Formula & Space group & Case & Method & Remark & E$_{surf}$ [J m⁻²] \\
\hline
BeSiSb$_2$ & I-42d & (110)-oriented surface, 10.2 Å thick film & PBEsol & - & 0.9 \\
Zr$_3$Ga$_7$ & C2/m & (100)-oriented surface, 15.0 Å thick film & r2SCAN & - & 1.4 \\
HfAuIn & P-6m2 & (11-20) surface, 4.7 Å film & r2SCAN & - & 1.1 \\
RuIr3 & R-3m & (11-20) surface, 12.1 Å film & rMS-RPBEl & doubtful: it includes the strain energy of another functional's geometry & 3.2 \\
MgHfSb & P4/nmm & (001)-oriented surface, 22.0 Å thick film & PBEsol+SOC & doubtful: it includes the strain energy of another functional's geometry & 0.6 \\
V$_{10}$Mn & C2/m & (100)-oriented surface, 20.6 Å thick film & SevenNet-l3i5 (machine-learned potential) & - & 3.0 \\
In$_4$PSb$_3$ & R3m & (11-20)-oriented surface, 6.7 Å thick film & r2SCAN+D3(BJ) & doubtful: it includes the strain energy of another functional's geometry & 0.6 \\
GaAl$_3$P$_2$Sb$_2$ & Cm & (010)-oriented surface, 10.3 Å thick film & SevenNet-l3i5+D3(BJ) (machine-learned potential) & - & 0.8 \\
SrPt$_2$In$_2$ & C2/m & (010)-oriented surface, 8.8 Å thick film & WC & doubtful: it includes the strain energy of another functional's geometry & 1.0 \\
Mn6Ge2P & P-62m & (10-10) surface, 5.5 Å film & PBEsol & - & 2.2 \\
IrGaGe$_2$ & Cmcm & (010)-oriented surface, 12.8 Å thick film & r2SCAN & - & 0.9 \\
Ca$_3$Ag$_2$ & P4/mbm & (100)-oriented surface, 16.0 Å thick film & HSE06 & doubtful: it includes the strain energy of another functional's geometry & 0.6 \\